Relaxed structures from a DFT study of CF4 adsorbed on bare wurtzite ZnO(10-10)

They can include metastable forms and reference structures, such as a clean host or a free molecule. Learned potentials proposed many of the starting structures, and made any amorphous part.

A slab (CF4O64Zn64), relaxed in r2SCAN+rVV10 with the first 64 atoms held:
133
Lattice="12.9027 0 0 0 10.3924 0 0 0 26" pbc="T T F"
O 1.611 1.972 5
O 4.837 1.972 5
O 8.062 1.972 5
O 11.288 1.972 5
O 1.611 7.168 5
O 4.837 7.168 5
O 8.062 7.168 5
O 11.288 7.168 5
Zn 1.607 0.163 5.344
Zn 4.833 0.163 5.344
Zn 8.059 0.163 5.344
Zn 11.284 0.163 5.344
Zn 1.607 5.359 5.344
Zn 4.833 5.359 5.344
Zn 8.059 5.359 5.344
Zn 11.284 5.359 5.344
Zn 3.224 2.578 5.815
Zn 6.45 2.578 5.815
Zn 9.675 2.578 5.815
Zn 12.901 2.578 5.815
Zn 3.224 7.774 5.815
Zn 6.45 7.774 5.815
Zn 9.675 7.774 5.815
Zn 12.901 7.774 5.815
O 3.22 4.541 5.964
O 6.446 4.541 5.964
O 9.671 4.541 5.964
O 12.897 4.541 5.964
O 3.22 9.737 5.964
O 6.446 9.737 5.964
O 9.671 9.737 5.964
O 12.897 9.737 5.964
O 0.003 1.941 7.765
O 3.228 1.941 7.765
O 6.454 1.941 7.765
O 9.68 1.941 7.765
O 0.003 7.137 7.765
O 3.228 7.137 7.765
O 6.454 7.137 7.765
O 9.68 7.137 7.765
Zn -0.001 5.179 7.878
Zn 3.225 5.179 7.878
Zn 6.45 5.179 7.878
Zn 9.676 5.179 7.878
Zn -0.001 10.376 7.878
Zn 3.225 10.376 7.878
Zn 6.45 10.376 7.878
Zn 9.676 10.376 7.878
Zn 1.616 2.556 8.675
Zn 4.841 2.556 8.675
Zn 8.067 2.556 8.675
Zn 11.293 2.556 8.675
Zn 1.616 7.752 8.675
Zn 4.841 7.752 8.675
Zn 8.067 7.752 8.675
Zn 11.293 7.752 8.675
O 1.612 4.53 8.758
O 4.838 4.53 8.758
O 8.064 4.53 8.758
O 11.289 4.53 8.758
O 1.612 9.726 8.758
O 4.838 9.726 8.758
O 8.064 9.726 8.758
O 11.289 9.726 8.758
O 1.615 1.931 10.557
O 4.841 1.932 10.558
O 8.067 1.932 10.56
O 11.293 1.933 10.559
Zn 1.613 5.154 10.641
Zn 4.84 5.154 10.642
Zn 8.065 5.153 10.642
Zn 11.29 5.153 10.641
O 1.614 7.128 10.559
O 4.84 7.129 10.559
O 8.065 7.128 10.56
O 11.29 7.128 10.559
Zn 1.614 10.351 10.64
Zn 4.838 10.351 10.642
Zn 8.064 10.35 10.642
Zn 11.29 10.351 10.641
Zn 0.005 2.583 11.441
Zn 3.226 2.583 11.438
Zn 6.453 2.58 11.439
Zn 9.681 2.58 11.441
Zn 0.001 7.775 11.438
Zn 3.227 7.776 11.44
Zn 6.452 7.778 11.44
Zn 9.678 7.777 11.439
O 0 4.54 11.551
O 3.227 4.541 11.551
O 6.452 4.538 11.553
O 9.678 4.538 11.553
O 0.001 9.733 11.55
O 3.225 9.734 11.554
O 6.451 9.736 11.554
O 9.678 9.735 11.553
O 0.008 1.945 13.348
O 3.23 1.945 13.343
O 6.454 1.945 13.353
O 9.682 1.945 13.356
O 0.001 7.139 13.352
O 3.226 7.141 13.353
O 6.45 7.141 13.353
O 9.678 7.139 13.352
Zn 0.003 5.173 13.499
Zn 3.223 5.175 13.5
Zn 6.451 5.177 13.5
Zn 9.68 5.174 13.501
Zn 3.223 10.377 13.499
Zn 6.449 10.374 13.502
Zn 9.677 10.373 13.501
Zn 12.901 10.375 13.491
Zn 1.62 2.755 13.999
Zn 4.839 2.764 13.966
Zn 8.068 2.764 13.969
Zn 11.299 2.76 13.974
Zn 1.613 7.961 13.967
Zn 4.838 7.962 13.97
Zn 8.065 7.959 13.969
Zn 11.291 7.959 13.967
O 1.613 4.573 14.321
O 4.838 4.572 14.318
O 8.065 4.573 14.318
O 11.293 4.569 14.32
O 1.609 9.769 14.323
O 4.834 9.77 14.322
O 8.063 9.768 14.318
O 11.291 9.767 14.317
F 2.105 1.712 16.239
F 0.024 1.129 16.406
C 1.185 1.146 17.04
F 1.561 10.32 17.344
F 1.079 1.875 18.135

A slab (CF4O64Zn64), relaxed in r2SCAN+rVV10 with the first 64 atoms held:
133
Lattice="12.9027 0 0 0 10.3924 0 0 0 26" pbc="T T F"
O 1.611 1.972 5
O 4.837 1.972 5
O 8.062 1.972 5
O 11.288 1.972 5
O 1.611 7.168 5
O 4.837 7.168 5
O 8.062 7.168 5
O 11.288 7.168 5
Zn 1.607 0.163 5.344
Zn 4.833 0.163 5.344
Zn 8.059 0.163 5.344
Zn 11.284 0.163 5.344
Zn 1.607 5.359 5.344
Zn 4.833 5.359 5.344
Zn 8.059 5.359 5.344
Zn 11.284 5.359 5.344
Zn 3.224 2.578 5.815
Zn 6.45 2.578 5.815
Zn 9.675 2.578 5.815
Zn 12.901 2.578 5.815
Zn 3.224 7.774 5.815
Zn 6.45 7.774 5.815
Zn 9.675 7.774 5.815
Zn 12.901 7.774 5.815
O 3.22 4.541 5.964
O 6.446 4.541 5.964
O 9.671 4.541 5.964
O 12.897 4.541 5.964
O 3.22 9.737 5.964
O 6.446 9.737 5.964
O 9.671 9.737 5.964
O 12.897 9.737 5.964
O 0.003 1.941 7.765
O 3.228 1.941 7.765
O 6.454 1.941 7.765
O 9.68 1.941 7.765
O 0.003 7.137 7.765
O 3.228 7.137 7.765
O 6.454 7.137 7.765
O 9.68 7.137 7.765
Zn -0.001 5.179 7.878
Zn 3.225 5.179 7.878
Zn 6.45 5.179 7.878
Zn 9.676 5.179 7.878
Zn -0.001 10.376 7.878
Zn 3.225 10.376 7.878
Zn 6.45 10.376 7.878
Zn 9.676 10.376 7.878
Zn 1.616 2.556 8.675
Zn 4.841 2.556 8.675
Zn 8.067 2.556 8.675
Zn 11.293 2.556 8.675
Zn 1.616 7.752 8.675
Zn 4.841 7.752 8.675
Zn 8.067 7.752 8.675
Zn 11.293 7.752 8.675
O 1.612 4.53 8.758
O 4.838 4.53 8.758
O 8.064 4.53 8.758
O 11.289 4.53 8.758
O 1.612 9.726 8.758
O 4.838 9.726 8.758
O 8.064 9.726 8.758
O 11.289 9.726 8.758
O 1.613 1.932 10.557
O 4.841 1.932 10.557
O 8.064 1.933 10.56
O 11.293 1.933 10.561
Zn 1.612 5.153 10.641
Zn 4.841 5.153 10.641
Zn 8.064 5.154 10.642
Zn 11.29 5.154 10.642
O 1.612 7.128 10.558
O 4.842 7.128 10.558
O 8.066 7.128 10.559
O 11.291 7.129 10.559
Zn 1.611 10.352 10.64
Zn 4.841 10.352 10.64
Zn 8.064 10.351 10.642
Zn 11.291 10.351 10.642
Zn 0.004 2.58 11.445
Zn 3.227 2.583 11.438
Zn 6.45 2.58 11.445
Zn 9.678 2.581 11.44
Zn 0.001 7.778 11.44
Zn 3.227 7.772 11.436
Zn 6.453 7.778 11.44
Zn 9.678 7.779 11.439
O 3.226 4.541 11.549
O 3.226 9.73 11.544
O 0 4.538 11.553
O 6.453 4.538 11.553
O 9.678 4.539 11.553
O 0.001 9.736 11.555
O 6.452 9.736 11.555
O 9.678 9.736 11.553
O 3.227 1.942 13.34
O 3.227 7.139 13.349
O 0.004 1.946 13.358
O 6.449 1.946 13.358
O 9.678 1.946 13.354
O 0.001 7.141 13.353
O 6.452 7.141 13.353
O 9.678 7.143 13.353
Zn 0.004 5.175 13.5
Zn 3.227 5.174 13.496
Zn 6.449 5.176 13.501
Zn 9.678 5.178 13.5
Zn 0.004 10.376 13.504
Zn 3.226 10.373 13.478
Zn 6.449 10.375 13.504
Zn 9.678 10.375 13.501
Zn 1.621 2.759 13.99
Zn 4.833 2.759 13.989
Zn 8.064 2.766 13.969
Zn 11.293 2.765 13.97
Zn 1.615 7.959 13.966
Zn 4.838 7.96 13.966
Zn 8.065 7.962 13.969
Zn 11.292 7.962 13.968
O 1.615 4.574 14.319
O 4.838 4.573 14.32
O 8.065 4.574 14.318
O 11.291 4.574 14.319
O 1.62 9.768 14.318
O 4.833 9.768 14.319
O 8.064 9.77 14.32
O 11.292 9.77 14.32
F 2.124 1.794 16.354
F 4.295 1.792 16.369
F 3.205 0.034 17.005
C 3.206 1.342 16.997
F 3.197 1.809 18.229

A slab (CF4O64Zn64), relaxed in r2SCAN+rVV10 with the first 64 atoms held:
133
Lattice="12.9027 0 0 0 10.3924 0 0 0 26" pbc="T T F"
O 1.611 1.972 5
O 4.837 1.972 5
O 8.062 1.972 5
O 11.288 1.972 5
O 1.611 7.168 5
O 4.837 7.168 5
O 8.062 7.168 5
O 11.288 7.168 5
Zn 1.607 0.163 5.344
Zn 4.833 0.163 5.344
Zn 8.059 0.163 5.344
Zn 11.284 0.163 5.344
Zn 1.607 5.359 5.344
Zn 4.833 5.359 5.344
Zn 8.059 5.359 5.344
Zn 11.284 5.359 5.344
Zn 3.224 2.578 5.815
Zn 6.45 2.578 5.815
Zn 9.675 2.578 5.815
Zn 12.901 2.578 5.815
Zn 3.224 7.774 5.815
Zn 6.45 7.774 5.815
Zn 9.675 7.774 5.815
Zn 12.901 7.774 5.815
O 3.22 4.541 5.964
O 6.446 4.541 5.964
O 9.671 4.541 5.964
O 12.897 4.541 5.964
O 3.22 9.737 5.964
O 6.446 9.737 5.964
O 9.671 9.737 5.964
O 12.897 9.737 5.964
O 0.003 1.941 7.765
O 3.228 1.941 7.765
O 6.454 1.941 7.765
O 9.68 1.941 7.765
O 0.003 7.137 7.765
O 3.228 7.137 7.765
O 6.454 7.137 7.765
O 9.68 7.137 7.765
Zn -0.001 5.179 7.878
Zn 3.225 5.179 7.878
Zn 6.45 5.179 7.878
Zn 9.676 5.179 7.878
Zn -0.001 10.376 7.878
Zn 3.225 10.376 7.878
Zn 6.45 10.376 7.878
Zn 9.676 10.376 7.878
Zn 1.616 2.556 8.675
Zn 4.841 2.556 8.675
Zn 8.067 2.556 8.675
Zn 11.293 2.556 8.675
Zn 1.616 7.752 8.675
Zn 4.841 7.752 8.675
Zn 8.067 7.752 8.675
Zn 11.293 7.752 8.675
O 1.612 4.53 8.758
O 4.838 4.53 8.758
O 8.064 4.53 8.758
O 11.289 4.53 8.758
O 1.612 9.726 8.758
O 4.838 9.726 8.758
O 8.064 9.726 8.758
O 11.289 9.726 8.758
O 1.614 1.932 10.556
O 4.838 1.933 10.559
O 8.065 1.932 10.56
O 11.291 1.932 10.558
Zn 1.613 5.154 10.641
Zn 4.84 5.154 10.641
Zn 8.065 5.153 10.642
Zn 11.29 5.154 10.641
O 1.614 7.129 10.559
O 4.842 7.128 10.559
O 8.067 7.128 10.559
O 11.292 7.129 10.559
Zn 1.613 10.351 10.64
Zn 4.84 10.351 10.641
Zn 8.067 10.35 10.642
Zn 11.293 10.351 10.642
Zn 0.003 2.583 11.439
Zn 3.224 2.583 11.441
Zn 6.451 2.58 11.441
Zn 9.679 2.58 11.44
Zn 0.002 7.776 11.44
Zn 3.228 7.775 11.438
Zn 6.454 7.778 11.439
Zn 9.679 7.778 11.44
O 3.226 9.733 11.549
O 0 4.541 11.551
O 3.227 4.541 11.55
O 6.452 4.538 11.553
O 9.678 4.538 11.553
O 0.002 9.734 11.555
O 6.453 9.735 11.552
O 9.68 9.736 11.554
O -0.001 1.946 13.345
O 3.221 1.946 13.347
O 6.449 1.945 13.356
O 9.677 1.945 13.354
O 0.004 7.142 13.354
O 3.227 7.14 13.351
O 6.454 7.139 13.352
O 9.681 7.142 13.353
Zn 0.005 5.176 13.5
Zn 3.225 5.174 13.498
Zn 6.45 5.174 13.501
Zn 9.679 5.177 13.5
Zn 0.006 10.377 13.501
Zn 3.231 10.376 13.49
Zn 6.454 10.373 13.5
Zn 9.682 10.374 13.502
Zn 1.61 2.756 13.999
Zn 4.832 2.76 13.973
Zn 8.064 2.764 13.969
Zn 11.293 2.765 13.967
Zn 1.616 7.962 13.968
Zn 4.841 7.959 13.966
Zn 8.066 7.96 13.969
Zn 11.293 7.962 13.97
O 1.615 4.574 14.32
O 4.838 4.569 14.32
O 8.066 4.573 14.318
O 11.292 4.573 14.318
O 1.62 9.771 14.325
O 4.84 9.767 14.316
O 8.068 9.768 14.318
O 11.296 9.77 14.323
F 1.174 1.729 16.248
F 3.258 1.147 16.39
C 2.105 1.166 17.039
F 1.734 10.341 17.353
F 2.224 1.9 18.13

A slab (CF4O64Zn64), relaxed in r2SCAN+rVV10 with the first 64 atoms held:
133
Lattice="12.9027 0 0 0 10.3924 0 0 0 26" pbc="T T F"
O 1.611 1.972 5
O 4.837 1.972 5
O 8.062 1.972 5
O 11.288 1.972 5
O 1.611 7.168 5
O 4.837 7.168 5
O 8.062 7.168 5
O 11.288 7.168 5
Zn 1.607 0.163 5.344
Zn 4.833 0.163 5.344
Zn 8.059 0.163 5.344
Zn 11.284 0.163 5.344
Zn 1.607 5.359 5.344
Zn 4.833 5.359 5.344
Zn 8.059 5.359 5.344
Zn 11.284 5.359 5.344
Zn 3.224 2.578 5.815
Zn 6.45 2.578 5.815
Zn 9.675 2.578 5.815
Zn 12.901 2.578 5.815
Zn 3.224 7.774 5.815
Zn 6.45 7.774 5.815
Zn 9.675 7.774 5.815
Zn 12.901 7.774 5.815
O 3.22 4.541 5.964
O 6.446 4.541 5.964
O 9.671 4.541 5.964
O 12.897 4.541 5.964
O 3.22 9.737 5.964
O 6.446 9.737 5.964
O 9.671 9.737 5.964
O 12.897 9.737 5.964
O 0.003 1.941 7.765
O 3.228 1.941 7.765
O 6.454 1.941 7.765
O 9.68 1.941 7.765
O 0.003 7.137 7.765
O 3.228 7.137 7.765
O 6.454 7.137 7.765
O 9.68 7.137 7.765
Zn -0.001 5.179 7.878
Zn 3.225 5.179 7.878
Zn 6.45 5.179 7.878
Zn 9.676 5.179 7.878
Zn -0.001 10.376 7.878
Zn 3.225 10.376 7.878
Zn 6.45 10.376 7.878
Zn 9.676 10.376 7.878
Zn 1.616 2.556 8.675
Zn 4.841 2.556 8.675
Zn 8.067 2.556 8.675
Zn 11.293 2.556 8.675
Zn 1.616 7.752 8.675
Zn 4.841 7.752 8.675
Zn 8.067 7.752 8.675
Zn 11.293 7.752 8.675
O 1.612 4.53 8.758
O 4.838 4.53 8.758
O 8.064 4.53 8.758
O 11.289 4.53 8.758
O 1.612 9.726 8.758
O 4.838 9.726 8.758
O 8.064 9.726 8.758
O 11.289 9.726 8.758
O 1.614 1.932 10.559
O 4.84 1.932 10.559
O 8.064 1.931 10.557
O 11.293 1.931 10.557
Zn 1.613 5.153 10.642
Zn 4.839 5.154 10.642
Zn 8.064 5.154 10.641
Zn 11.292 5.154 10.641
O 1.614 7.128 10.559
O 4.84 7.128 10.559
O 8.065 7.128 10.559
O 11.292 7.128 10.559
Zn 1.613 10.35 10.642
Zn 4.84 10.351 10.642
Zn 8.065 10.35 10.641
Zn 11.291 10.35 10.641
Zn 0 2.58 11.441
Zn 3.227 2.58 11.439
Zn 6.454 2.58 11.441
Zn 9.678 2.583 11.436
Zn 0.002 7.777 11.44
Zn 3.227 7.778 11.439
Zn 6.452 7.777 11.439
Zn 9.678 7.775 11.438
O 9.678 4.541 11.549
O 0.001 4.538 11.553
O 3.226 4.538 11.553
O 6.452 4.538 11.553
O 0 9.735 11.554
O 3.226 9.736 11.553
O 6.452 9.735 11.554
O 9.678 9.733 11.552
O 9.679 1.947 13.337
O 0.003 1.943 13.353
O 3.227 1.945 13.353
O 6.451 1.944 13.354
O 0.001 7.14 13.353
O 3.227 7.142 13.353
O 6.454 7.14 13.353
O 9.678 7.138 13.351
Zn 3.226 5.178 13.5
Zn 6.457 5.175 13.502
Zn 9.678 5.172 13.497
Zn 12.899 5.175 13.501
Zn -0.001 10.373 13.503
Zn 3.227 10.374 13.501
Zn 6.454 10.373 13.502
Zn 9.679 10.379 13.495
Zn 1.614 2.766 13.968
Zn 4.84 2.767 13.968
Zn 8.066 2.756 13.98
Zn 11.292 2.757 13.979
Zn 1.613 7.961 13.969
Zn 4.841 7.96 13.969
Zn 8.067 7.962 13.966
Zn 11.29 7.96 13.966
O 1.613 4.574 14.319
O 4.84 4.575 14.319
O 8.068 4.57 14.323
O 11.289 4.571 14.322
O 1.613 9.769 14.321
O 4.84 9.768 14.32
O 8.069 9.77 14.321
O 11.287 9.767 14.322
F 8.628 1.868 16.343
F 10.799 1.886 16.34
C 9.711 2.244 17.031
F 9.701 3.546 17.192
F 9.719 1.631 18.193
